crystal, symmetry, functional, result
Sn₃Se₄(0001) surface, "R-3m, No. 166", r2SCAN+rVV10, specific surface energy 0.17 J/m²
Pt3B2, P63/mmc, r²SCAN, crystallographic density D_x 16.40 g cm⁻³; cohesive energy E_c 6.08 eV/atom; total density of states (TDOS) at E_F 0.139 per eV per atom
Pt₂LaSr₇, "C2/m, No. 12", r²SCAN, enthalpy of formation -0.48 eV/atom
PbScLi, "F-43m, No. 216", HSE, enthalpy of formation -0.35 eV/atom
Y₃Te₄, "R-3m, No. 166", vdW-DF-cx, enthalpy of formation -1.37 eV/atom
SiSF₈, "P-4, No. 81", HSE06+D3, volume per atom 17.3 Å³ per atom
MgGaSiAs3, Cc, r2SCAN+rVV10, modulus of elasticity in shear 36 GPa; Young's modulus 92 GPa
AlSi₄As, "P3m1, No. 156", r2SCAN+rVV10, crystallographic density D_x 2.82 g cm⁻³; signed distance to the hull of all other phases (positive above) 71 meV atom⁻¹; cohesive energy E_c 4.48 eV/atom
SrSb₂Te₁₀, "C222₁, No. 20", r²SCAN, crystallographic density D_x 5.46 g cm⁻³; signed distance to the hull of all other phases (positive above) 109 meV atom⁻¹; cohesive energy E_c 2.53 eV/atom
aluminum antimonide, -, r2SCAN+rVV10, "lattice thermal conductivity along the most conductive direction at 300 K (BTE, r2SCAN) 56.39 W/m·K"
AgBi(CO3)2, R3m, HSE, calculated band gap 3.67 eV
SnCs₅As₂P, "Pnma, No. 62", Boltzmann equation in r2SCAN+rVV10, "wave-like tunneling fraction of the lattice thermal conductivity at 300 K from the Boltzmann transport equation with r2SCAN 47.97 %; max/min LTC anisotropy at 300 K (DFT-r2SCAN + BTE) 1.34; minimum over directions of the lattice thermal conductivity κ_l at 300 K from r2SCAN Boltzmann transport 0.24 W/m·K; mean relative phonon linewidth at 300 K (BTE, r2SCAN) 6.40 %; direction-averaged lattice thermal conductivity κ_L at 300 K from dispersion-corrected r2SCAN 0.28 W/m·K"
Be₂Hf₂C₃, "R-3m, No. 166", r²SCAN, phonon-limited resistivity at 300 K along the most conductive direction (r2SCAN) 13.95 uOhm cm; ρ_max/ρ_min over crystal directions in r2SCAN 1.31; phonon-limited resistivity at 77 K from the Ziman formula (r2SCAN) 1.01 uOhm cm; phonon-limited (1/ρ)(dρ/dT) at T = 300 K 0.528 % per K; Drude relaxation time at 300 K (r2SCAN) 27.6 fs; intraband plasma energy at the r2SCAN level 3.42 eV
VCuTlCs₂Te₄, "P2₁2₁2₁, No. 19", HSE, calculated smallest valence-to-conduction band separation at the same k-point 1.41 eV; calculated electronic band gap E_g with SOC included 1.33 eV
Hg₄AuSr(21-30) surface, "P-6, No. 174", r²SCAN, specific surface energy 0.40 J/m²
ordered InAs₀.₂P₀.₈(100) surface, "I-4, No. 82", r2SCAN+rVV10, specific surface energy 0.99 J/m²